Computed values

LuScN2 in Cmmm, no. 65 by SCAN (remark: doubtful: it includes the strain energy of another functional's geometry) -> formation energy from the elements -2.14 eV/atom
KAgO2 in C2/c by SevenNet-l3i5+D3(BJ) (machine-learned potential) -> formation energy from the elements -0.67 eV/atom
Sr2Ca2P2S in I4/mmm, no. 139 by PBEsol -> formation energy from the elements -1.22 eV/atom
Ag2CdSnSSe3 in Cm, no. 8 by r2SCAN -> formation energy from the elements -0.43 eV/atom